Computed values

CaGaPb (P63/mmc)
functional: SevenNet-l3i5 (machine-learned potential)
enthalpy of formation: -0.4 eV/atom

Lu2ScInN (P4/mmm)
functional: BEEF-vdW
volume: 20 Å3/atom

Ta3N5 (tritantalum pentanitride) (Cmcm)
functional: GLLB-SC
remark: doubtful
harmonic average of the effective mass of holes over crystal directions: 0.621 m_0

As5P, two-dimensional (2D) nanosheet, under an in-plane biaxial strain of +1.5%
functional: HSE06 hybrid DFT
remark: doubtful: the k-points may have missed a band edge, or a crossing of bands
valence band maximum below the vacuum level: 4.5 eV

Lu2CS (R-3m), with the lattice vectors of Y2CS
functional: HSE06 hybrid DFT
computed band gap: 0.7 eV

Fe4NiGa2 (R-3m)
functional: DFT (PBEsol)
volume: 12 Å3/atom

MnCoZn2 (I4/mmm), under 3 GPa
functional: WC
magnetic moment per atom: 1.1 Bohr magnetons per atom

VAu3 (Pm-3m)
functional: DFT-LDA
volume: 16 Å3/atom

orthorhombic tridymite (silicon(IV) oxide) (C2221)
functional: r2SCAN meta-GGA
average electron effective mass: 0.56 m_0
experiment: SiO2 (amorphous): electron mass 0.5 m_e (film, tunnelling effective mass, thermally grown thin oxide, Fowler-Nordheim tunnelling)

Co2Cu3NiAl6 (Pm)
functional: DFT-LDA
remark: doubtful: it includes the strain energy of another functional's geometry
enthalpy of formation: -0.5 eV/atom

ordered Cs0.75K0.25O2 (C2)
functional: SevenNet-l3i5 (machine-learned potential)
remark: without LO-TO splitting
highest optical phonon frequency at Γ: 1139 1/cm

Ni7AuSn8 (P-3m1)
functional: SevenNet-0 (machine-learned potential)
lowest zone-centre optic mode frequency (negative when imaginary): 30.44 1/cm